DFT results

rev-vdW-DF2 predicts that the elementary step H$_2$O* → OH* + H* on the Ru(0001) surface precovered by 1.9 chd nm⁻² (1.59 nm² cell, chd: 1,3-cyclohexadiene) (remark: this method missed its lab check on clean surfaces' barriers) has an activation barrier from the adsorbed reactant of 0.60 eV and a reverse activation barrier from the separately adsorbed products of 1.21 eV. r2SCAN+rVV10//rev-vdW-DF2 predicts that IrF$_6$(ads) → IrF$_5$(ads) + F(ads) on Ir(211) at a CO precoverage of 7.3 nm⁻² (surface cell area 1.09 nm²) (remark: the same calculation in rev-vdW-DF2 missed its lab check on clean surfaces' barriers; the layer has a lower arrangement that the search missed; the barrier may be too high, as the path starts above the reactants' lowest state; the layer rearranges into a higher form than its reference, and a lower one may exist) has an activation barrier from the adsorbed reactant of 0.79 eV. r2SCAN+rVV10//rev-vdW-DF2 predicts that the conversion of adsorbed CH$_3$CH(CH$_3$)OH to adsorbed CH$_3$CH(CH$_2$)OH plus adsorbed hydrogen on Rh(111) covered beforehand by 1.3 hfac per nm² (1.57 nm² cell, hfac: hexafluoroacetylacetonate) (remark: the same calculation in rev-vdW-DF2 missed its lab check on clean surfaces' barriers; the slab's lower magnetic state isn't used) has an activation barrier from the adsorbed reactant of 0.57 eV. optB88-vdW//rev-vdW-DF2 gives the reaction MoO2(acac)2* → MoO2(acac)* + acac* on Mo(110) precovered with 4.6 O per nm² (1.75 nm² cell, acac: acetylacetonate) (remark: the same calculation in rev-vdW-DF2 missed its lab check on clean surfaces' barriers; DFT didn't follow the whole path; further bonds break past the saddle) an activation barrier from the adsorbed reactant of 0.98 eV, an energy of the transition state relative to the gas-phase reactant of -4.50 eV and an energy of the transition state less that on the clean surface, both relative to the gas of 1.42 eV.